Computed values

Crystal & Symmetry & Functional & Result \\
\hline
monoclinic Au8 Ga1 Ge2 & P2/m, #10 & r2SCAN & ε2^inter(0.5 eV) 91; ε2^inter(0.75 eV) 69; ε2^inter(1 eV) 52; ε2^inter(1.25 eV) 41; ε2^inter(1.5 eV) 30; ε2^inter(2 eV) 16 \\
Li2Mn(AsO4)(CO3) & P21/m & r2SCAN+U & calculated direct band gap 1.59 eV \\
triclinic C10H7Cl2NO & P-1, #2 & r2SCAN+rVV10 & me* (DOS) 9.5 m_0; conduction band effective density of states Nc at room temperature 7.3e+20 per cm³; energy separation between the two lowest conduction bands 0.13 eV; effective mass (holes) 4.6 m_0; density of states effective mass of holes 5.9 m_0; NV (300 K) 3.6e+20 per cm³ \\
triclinic Ba1 Co2 F8 Sb1 & P-1, #2 & r2SCAN+U & Ba-site Vzz 13.5 ×10²¹ V/m²; EFG asymmetry parameter η at the Ba site 0.92; size of the Ba NMR quadrupolar coupling CQ 77.3 MHz; highest-frequency Ba NQR line 43.7 MHz; Co-site Vzz 4.43 ×10²¹ V/m²; EFG asymmetry parameter η at the Co site 0.71 \\
monoclinic Ag1 Al2 Ga2 Mg2 & C2/m, #12 & r2SCAN & lightness (L*) 88; CIELAB a* 0.00; b* value -2; chroma in the CIE L*a*b* colour space 2 \\
orthorhombic Pd1 Pt1 Zn1 & Cmmm, #65 & r2SCAN & DOS(EF) 0.41 per eV per atom \\
cubic Ni2 Si1 Zn3 & Fd-3m, #227 & r2SCAN & per-atom electron population of the occupied Ni(3d) states 9.0; band center ε_3d − EF of occupied Ni states -2.49 eV; per-atom electron population of the occupied Zn(3d) states 10; band center ε_3d − EF of occupied Zn states -7.70 eV; per-atom electron population of the occupied Si(3p) states 3.5; band center ε_3p − EF of occupied Si states -4.95 eV \\
Rb4Se5S3 & C2/m & r2SCAN+rVV10 & E_form -0.71 eV atom⁻¹ \\
tetragonal In4 Rh5 Sc1 & P4/mmm, #123 & r2SCAN & Sc-site Vzz 0.81 ×10²¹ V/m²; EFG asymmetry parameter η at the Sc site 0.00; size of the Sc NMR quadrupolar coupling CQ 4.30 MHz; highest-frequency Sc NQR line 0.921 MHz \\
monoclinic Ba2 Ir2 Sn1 & C2/c, #15 & r2SCAN & reflectance dip wavelength 420 nm; dip reflectivity R_dip 43 % \\
rhombohedral Cu2 Ga1 La1 & R-3m, #166 & r2SCAN & ε2^inter(0.5 eV) 61; ε2^inter(0.75 eV) 44; ε2^inter(1 eV) 31; ε2^inter(1.25 eV) 22; ε2^inter(1.5 eV) 21; ε2^inter(2 eV) 12 \\
rhombohedral Au4 La1 Pt1 & R3m, #160 & r2SCAN & bare intraband plasma frequency ħω_p 3.97 eV; lowest bare plasma energy over all polarisations 3.34 eV; lowest plasmon excitation energy 9.84 eV; plasmonic FOM (−Re ε/Im ε) at 633 nm 0.16; opaque-surface solar absorptance α_sol 44 %; visible light transmittance of a 10 nm film 26 % \\
tetragonal Ag1 Ba1 P1 Ru1 & P4/nmm, #129 & r2SCAN & plasma energy ħω_p 3.13 eV; Fermi velocity vF (rms) 4.24 ×10⁵ m/s; figure of merit ρ0λ 24.5 ×10⁻¹⁶ Ω m²; ħω_p,min 1.91 eV; max. plasma freq. 3.59 eV; ρ × λ (best axis) 20.0 ×10⁻¹⁶ Ω m² \\
monoclinic La3 O1 Sn1 & C2/m, #12 & r2SCAN+rVV10 & stiffness coefficient c46 -10.3 GPa \\
Cs2PbCu2Cl6 & C2/m & r2SCAN+rVV10 & me* (DOS) 0.39 m_0; conduction band effective density of states Nc at room temperature 6.1e+18 per cm³; energy separation between the two lowest conduction bands 1.19 eV; effective mass (holes) 5.0 m_0; density of states effective mass of holes 7.3 m_0; NV (300 K) 4.9e+20 per cm³ \\
cubic Pd1 Pt1 Sn1 Y1 & F-43m, #216 & r2SCAN & spectral reflectance R(λ) at 450 nm 22 %; spectral reflectance R(λ) at 550 nm 59 %; spectral reflectance R(λ) at 633 nm 70 %; spectral reflectance R(λ) at 650 nm 71 % \\